First-principles data

Compound & Symmetry & experiment & Method & Remark & E$_f$ [eV/atom] \\
\hline
Al3 Cu1 Ru2 & Pmma & - & HSE06 & doubtful: it includes the strain energy of another functional's geometry & -0.71 \\
Ca2 Cu3 O6 Sr1 & C2/m & - & HSE06 & - & -1.70 \\
Ba4TiCoO8 & Cmmm & - & PBEsol & - & -2.61 \\
pyrite NaO$_2$ & - & NaO2 (Fm-3m): formation enthalpy -260.2 kJ/mol (298 K) & r²SCAN & - & -0.74 \\